Computed values

| compound | case | method | Wiberg bond index (WBI) for the Ti-O bond to the departing group | IAO charge on the central Ti atom [e] | IAO charge on the leaving O [e] |
|---|---|---|---|---|---|
| second transition state in the aqueous cleavage of the Ti-O bond of Ti(OH)3-OTi(OH)3 (a cluster model of TiO2) by acetic acid | 3 further explicit waters, etchant at 1 mol/L, a path on which the metal first binds the new group; at this point: H transfer | ωB97M-V/SMD//B3LYP-D4 | 0.39 | 1.47 | -0.79 |
| transition state for anionic OH⁻ cleavage of the Ti-O bond in the TiO$_2$ model cluster Ti(OH)$_3$-OTi(OH)$_3$, in aqueous solution | no further explicit waters, etchant at 1 mol/L, hydrolysis; at this point: Ti-O breaks | ωB97M-V/SMD//B3LYP-D4 | 0.08 | 1.50 | -0.85 |
| TS2 for Ti–O cleavage in Ti(OH)$_3$-OTi(OH)$_3$ (TiO$_2$ cluster model) by F⁻ in water | no further explicit waters, etchant at 1 mol/L, a path on which the metal first binds the new group; at this point: Ti-O breaks | ωB97M-V/SMD//B3LYP-D4 | 0.08 | 1.54 | -0.79 |